1. Ag2Cu2PF (P4mm): DFT (LDA) density of states within about 0.2 eV of the Fermi level 0.129 states/eV per atom
2. Cs2AuAlI6 (P4/mmm): DFT-PBEsol (remark: doubtful) density of states within about 0.2 eV of the Fermi level 0.088 states/eV per atom
3. β-Sn: PBE+D3(BJ) density of states within about 0.2 eV of the Fermi level 0.482 states/eV per atom, mean Fermi velocity 12.71 10⁵ m/s
4. ordered SnS0.2Se0.8 (Immm), keeping the Ge5SSe4 lattice: DFT-PBEsol density of states within about 0.2 eV of the Fermi level 0.107 states/eV per atom
5. InVTe4 (P2/m): PBE+D3(BJ) density of states within about 0.2 eV of the Fermi level 0.763 states/eV per atom, spin polarisation near the Fermi level 11.94 %, largest spin moment on one atom 0.991 μB
6. TiMo (Cmmm), (001) biaxial strain, ε = +1%: revPBE density of states within about 0.2 eV of the Fermi level 1.176 states/eV per atom, mean Fermi velocity 4.445 10⁵ m/s
7. TiCoNi2Al2 (Amm2), +0.8% uniaxial strain parallel to [010]: DFT-r2SCAN density of states within about 0.2 eV of the Fermi level 0.620 states/eV per atom, energy relative to the unstrained cell 0.529 meV/atom, uniaxial stress, positive in tension 1.683 GPa
8. TaAg3 (Pm-3m), keeping the TaIr3 lattice: DFT-PBE density of states within about 0.2 eV of the Fermi level 1.629 states/eV per atom, mean Fermi velocity 2.229 10⁵ m/s
9. In3Ge2 (R-3m): LDA (VWN) density of states within about 0.2 eV of the Fermi level 0.488 states/eV per atom
10. RhCu (Cmmm), under 12 GPa pressure: revTPSS density of states within about 0.2 eV of the Fermi level 1.185 states/eV per atom, mean Fermi velocity 3.641 10⁵ m/s
11. ZrGeSb (P4/nmm), strained +4.5% in shear between [100] and [001]: revPBE density of states within about 0.2 eV of the Fermi level 0.348 states/eV per atom
12. NbSe2, freestanding sheet: WC density of states within about 0.2 eV of the Fermi level 0.934 states/eV per atom
13. PtNiGeSi (Pm): SCAN density of states within about 0.2 eV of the Fermi level 0.322 states/eV per atom
14. Y2FeCo3B4 (C222): DFT (LDA) density of states within about 0.2 eV of the Fermi level 0.424 states/eV per atom
15. Ta2W2Mo (I4mm), +3% biaxial strain in the (001) plane: PW91 density of states within about 0.2 eV of the Fermi level 0.574 states/eV per atom
16. Ta6SnGe (Pm-3), +0.5% biaxial strain in the (001) plane: DFT-PBEsol density of states within about 0.2 eV of the Fermi level 1.131 states/eV per atom, energy relative to the unstrained cell 0.588 meV/atom, mean in-plane stress, positive in tension 1.549 GPa
17. HfTaC2 (R-3m): revPBE density of states within about 0.2 eV of the Fermi level 0.285 states/eV per atom, mean Fermi velocity 7.435 10⁵ m/s
18. CuInOS (R3m): DFT-PBE density of states within about 0.2 eV of the Fermi level 0.246 states/eV per atom, mean Fermi velocity 3.426 10⁵ m/s
19. bcc In: DFT-PBE density of states within about 0.2 eV of the Fermi level 0.486 states/eV per atom, mean Fermi velocity 14.15 10⁵ m/s, elastic constant C11 33.60 GPa, elastic constant C12 34.13 GPa, elastic constant C44 8.97 GPa
20. HfGeSi (Fdd2), on the lattice of TiGeSi: DFT-PBEsol density of states within about 0.2 eV of the Fermi level 0.273 states/eV per atom
21. SbNbSe4, freestanding sheet, biaxial in-plane strain ε = +0.75%: RPBE density of states within about 0.2 eV of the Fermi level 0.215 states/eV per atom
22. CuScAsCl, freestanding sheet: DFT-PBE density of states within about 0.2 eV of the Fermi level 0.988 states/eV per atom
23. TaP (P-6m2): DFT-r2SCAN density of states within about 0.2 eV of the Fermi level 0.141 states/eV per atom
24. Mo3Ni (Pm-3m): SCAN density of states within about 0.2 eV of the Fermi level 0.768 states/eV per atom, mean Fermi velocity 5.452 10⁵ m/s
25. CoPd3GeSi3 (Pm), under 8 GPa pressure: DFT-PBE density of states within about 0.2 eV of the Fermi level 0.285 states/eV per atom
26. CsCl-type FeCo: rev-vdW-DF2 density of states within about 0.2 eV of the Fermi level 0.805 states/eV per atom, mean Fermi velocity 3.545 10⁵ m/s, spin polarisation near the Fermi level -60.07 %, largest spin moment on one atom 2.723 μB; vs expt.: ordered moment = 3.05 μB (ordered CsCl type, for Fe, approximate)
27. CuZr (R-3m): WC density of states within about 0.2 eV of the Fermi level 1.046 states/eV per atom, mean Fermi velocity 3.967 10⁵ m/s
28. EuCu (Pm-3m): DFT-r2SCAN (remark: doubtful) density of states within about 0.2 eV of the Fermi level 1.191 states/eV per atom, spin polarisation near the Fermi level 47.60 %
29. WReO6, freestanding sheet: DFT-PBEsol (remark: doubtful) density of states within about 0.2 eV of the Fermi level 0.235 states/eV per atom
30. RuCoNi2 (F-43m), keeping the FeCoNi2 lattice: revPBE density of states within about 0.2 eV of the Fermi level 1.417 states/eV per atom, mean Fermi velocity 1.855 10⁵ m/s, spin polarisation near the Fermi level 5.59 %, largest spin moment on one atom 1.756 μB
31. Heusler LaAg2In: DFT-PBE density of states within about 0.2 eV of the Fermi level 0.407 states/eV per atom, mean Fermi velocity 6.189 10⁵ m/s
32. Ga3AlN3Sb (P3m1): rev-vdW-DF2 (remark: doubtful) density of states within about 0.2 eV of the Fermi level 0.122 states/eV per atom